First-principles data

Compound	Space group	Functional	Remark	ΔE_mix vs. I4/mmm BiSO and I4/mmm SbSO [meV per atom]
BiSbS2O2	Cmcm	DFT (PBEsol)	doubtful: the cell and its end members may not have kept one structure	-10.85
BiSb3S4O4	Amm2, orthorhombic	MACE-MPA-0 (machine-learned potential)	doubtful: the cell and its end members may not have kept one structure	-7.621